First-principles data

According to AM05, NaCuTa2O6 in R3 (P = 2 GPa) has a theoretical bandgap of 0.85 eV. According to PBE, MgCdSe2 in P3m1 ((11-20) in-plane biaxial strain of -0.75%) has a strain component in the direction normal to (11-20) of 0.790 %. According to vdW-DF-cx, 2H-WSe2 in P63/mmc has a lowest zone-center optical phonon frequency (negative if imaginary) of 24.14 cm^-1. At the revTPSS level, PtCoSi4 in R-3m (at 10 GPa) shows a N(E) within ~0.2 eV of E_F of 0.181 states/eV per atom.